Computed values

crystal & symmetry & theory & result \\
\hline
CoTi3Hf3Te2 & P-62m, hexagonal & r2SCAN & Vzz at the Hf nucleus -13.7 ×10²¹ V/m²; EFG asymmetry parameter η at the Hf site 0.61; unsigned quadrupole coupling constant (QCC) of Hf 1115 MHz; frequency of the uppermost Hf NQR line 230 MHz; Vzz at the Ti nucleus -4.83 ×10²¹ V/m²; EFG asymmetry parameter η at the Ti site 0.88 \\
MoCa2K3O6 & C2/m, monoclinic & r²SCAN+U & Vzz at the Ca nucleus 3.43 ×10²¹ V/m²; EFG asymmetry parameter η at the Ca site 0.23; unsigned quadrupole coupling constant (QCC) of Ca 3.39 MHz; frequency of the uppermost Ca NQR line 0.722 MHz; Vzz at the Mo nucleus 5.84 ×10²¹ V/m²; EFG asymmetry parameter η at the Mo site 0.18 \\
VZrKF7 & Pnna, orthorhombic & r²SCAN+U & Vzz at the K nucleus 2.08 ×10²¹ V/m²; EFG asymmetry parameter η at the K site 0.66; unsigned quadrupole coupling constant (QCC) of K 3.03 MHz; frequency of the uppermost K NQR line 1.62 MHz; Vzz at the Zr nucleus -4.73 ×10²¹ V/m²; EFG asymmetry parameter η at the Zr site 0.90 \\
ZnRh2B2 & I4/mmm, tetragonal & r2SCAN & Vzz at the Rh nucleus -2.76 ×10²¹ V/m²; EFG asymmetry parameter η at the Rh site 0.00; Vzz at the Zn nucleus 2.13 ×10²¹ V/m²; EFG asymmetry parameter η at the Zn site 0.00; unsigned quadrupole coupling constant (QCC) of Zn 6.28 MHz; frequency of the uppermost Zn NQR line 1.88 MHz \\
FeCuS4 & P2/m, monoclinic & r2SCAN & Vzz at the Cu nucleus 0.54 ×10²¹ V/m²; EFG asymmetry parameter η at the Cu site 0.84; unsigned quadrupole coupling constant (QCC) of Cu 2.86 MHz; frequency of the uppermost Cu NQR line 1.59 MHz; Vzz at the Fe nucleus 1.20 ×10²¹ V/m²; EFG asymmetry parameter η at the Fe site 0.24 \\
(NH4)2Mn(H2P2O7)2·2H2O & P-1, triclinic & r²SCAN+U+rVV10 & Vzz at the N nucleus 0.42 ×10²¹ V/m²; EFG asymmetry parameter η at the N site 0.92; unsigned quadrupole coupling constant (QCC) of N 0.210 MHz; frequency of the uppermost N NQR line 0.206 MHz; Vzz at the Mn nucleus 2.19 ×10²¹ V/m²; EFG asymmetry parameter η at the Mn site 0.40 \\
GeMoO4 & I41md & r²SCAN+U & Vzz at the Ge nucleus 3.37 ×10²¹ V/m²; EFG asymmetry parameter η at the Ge site 0.78; unsigned quadrupole coupling constant (QCC) of Ge 16.0 MHz; frequency of the uppermost Ge NQR line 2.52 MHz; Vzz at the Mo nucleus 17.9 ×10²¹ V/m²; EFG asymmetry parameter η at the Mo site 0.72 \\
RbCe2P3O12 & R-3c, rhombohedral & r2SCAN & Vzz at the P nucleus -0.177 ×10²¹ V/m²; EFG asymmetry parameter η at the P site 0.02 \\
CrPbRbCl6 & P312, trigonal & r²SCAN+U+rVV10 & Vzz at the Cr nucleus 0.011 ×10²¹ V/m²; EFG asymmetry parameter η at the Cr site 0.09; unsigned quadrupole coupling constant (QCC) of Cr 0.038 MHz; frequency of the uppermost Cr NQR line 0.019 MHz; Vzz at the Cl nucleus 10.4 ×10²¹ V/m²; EFG asymmetry parameter η at the Cl site 0.73 \\
Ga2ZnHf6 & P-62m, hexagonal & r2SCAN & Vzz at the Zn nucleus 4.15 ×10²¹ V/m²; EFG asymmetry parameter η at the Zn site 0.00; unsigned quadrupole coupling constant (QCC) of Zn 12.2 MHz; frequency of the uppermost Zn NQR line 3.67 MHz; Vzz at the Ga nucleus 9.53 ×10²¹ V/m²; EFG asymmetry parameter η at the Ga site 0.00 \\
Zn(OTf)2 & R-3, rhombohedral & r²SCAN+rVV10 & Vzz at the Zn nucleus -0.95 ×10²¹ V/m²; EFG asymmetry parameter η at the Zn site 0.00; unsigned quadrupole coupling constant (QCC) of Zn 2.81 MHz; frequency of the uppermost Zn NQR line 0.843 MHz; Vzz at the C nucleus -3.07 ×10²¹ V/m²; EFG asymmetry parameter η at the C site 0.00 \\
C16H20N2 & P21/c, monoclinic & r²SCAN+rVV10 & Vzz at the N nucleus -11.3 ×10²¹ V/m²; EFG asymmetry parameter η at the N site 0.03; unsigned quadrupole coupling constant (QCC) of N 5.57 MHz; frequency of the uppermost N NQR line 4.21 MHz \\
MoNaF6 & C2/m, monoclinic & r²SCAN+U & Vzz at the Na nucleus -0.34 ×10²¹ V/m²; EFG asymmetry parameter η at the Na site 0.34; unsigned quadrupole coupling constant (QCC) of Na 0.856 MHz; frequency of the uppermost Na NQR line 0.436 MHz; Vzz at the Mo nucleus 17.3 ×10²¹ V/m²; EFG asymmetry parameter η at the Mo site 0.12 \\
In3Ag3Y2Ca & Amm2, orthorhombic & r2SCAN & Vzz at the Ca nucleus -0.91 ×10²¹ V/m²; EFG asymmetry parameter η at the Ca site 0.05; unsigned quadrupole coupling constant (QCC) of Ca 0.899 MHz; frequency of the uppermost Ca NQR line 0.193 MHz; Vzz at the Y nucleus 1.60 ×10²¹ V/m²; EFG asymmetry parameter η at the Y site 0.18 \\
K2U2ZrSe6 & C2/m & r²SCAN+rVV10 & Vzz at the K nucleus -1.34 ×10²¹ V/m²; EFG asymmetry parameter η at the K site 0.12; unsigned quadrupole coupling constant (QCC) of K 1.95 MHz; frequency of the uppermost K NQR line 0.978 MHz \\
C15H19CuN3O2 & P-1 & r²SCAN+rVV10 & Vzz at the Cu nucleus -0.53 ×10²¹ V/m²; EFG asymmetry parameter η at the Cu site 0.41; unsigned quadrupole coupling constant (QCC) of Cu 2.84 MHz; frequency of the uppermost Cu NQR line 1.46 MHz \\